| compound | symmetry | system | theory | gold quadrupole splitting Δ [mm/s] | V$_{zz}$(Au) [×10²¹ V/m²] | (V$_{xx}$ − V$_{yy}$)/V$_{zz}$ at the Au site |
|---|---|---|---|---|---|---|
| AlAu$_{2}$Zr$_{3}$ | P4/mmm | Mössbauer signal from 197Au nuclei | r2SCAN | -1.84 | -17.4 | 0.00 |